DFT results

α-cristobalite SiO2(101) with 4.9 single silanols per nm², band of the O-H stretch of OH bonded to Si (one mode per cell) at the reacting site before the step Mg-O-H* + HfCl4 → Mg-O-HfCl3* + HCl (earlier: MgCp2 binds at O-H and loses Cp as CpH, then H2O replaces the grafted group's Cp with OH, releasing CpH), 1.6 nm² cell / rev-vdW-DF2 (remark: not checked against measurements; other bonds also changed, which the equation doesn't show) / infrared intensity (per cell, field normal to the surface) 3.3 km/mol